HSEsol gives MnIr3 intermetallic in P6_3/mmc (remark: not the ground state) a calculated band gap of 0.00 eV.
HSE predicts that the (110) surface plane of manganese gallium boride (MnGaB) in Cmmm (11.1 Å film) has a calculated band gap of 0.00 eV.
HSEsol+SOC predicts that the (001) surface of CaLa2Zn in Immm (6.1 Å film) has a calculated band gap of 0.00 eV.
GAM gives the (100) surface of Rb2NbO3F in I4mm (10.0 Å film) a calculated band gap of 0.54 eV.
HISS gives NaYTl2Cl6 in R-3 a calculated band gap of 5.74 eV.
GGA-PBEsol gives the (110) surface plane of MgHfPtZn intermetallic in F-43m (6.8 Å film) a calculated band gap of 0.00 eV.
GGA-PBEsol predicts that potassium rubidium tin sulfide (KRbSn2S3) in R-3m has a calculated band gap of 0.56 eV.
HSE gives Hg3ZnSe2Te2 in R3m a calculated band gap of 0.00 eV.
r²SCAN predicts that the (10-10) surface plane of LuPdAl intermetallic in P-62m (6.2 Å film) has a calculated band gap of 0.00 eV.
HSE predicts that potassium vanadium chloride (KV2Cl6) in P-31m has a calculated band gap of 0.00 eV.
HSE predicts that the (001) surface plane of YRu4Sn6 intermetallic in I-42m (9.8 Å film) has a calculated band gap of 0.00 eV.
r²SCAN predicts that BaTlSb in P63mc has a calculated band gap of 1.04 eV.
HSEsol predicts that a CaNiPN(100) slab in P4/nmm (7.2 Å film) has a calculated band gap of 0.00 eV.
GGA-PBEsol gives a thin (10-10)-oriented layer of HfNbCSn (about 8 Å thick) a calculated band gap of 0.00 eV.
HLE17 gives the (001) surface plane of strontium technetium oxide (Sr2TcO4) in I4/mmm (12.8 Å film) a calculated band gap of 0.00 eV.
GGA-PBEsol predicts that the (110) surface plane of sodium lithium rhodium hydride (Na2LiRhH6) in Fm-3m (5.1 Å film) has a calculated band gap of 3.07 eV.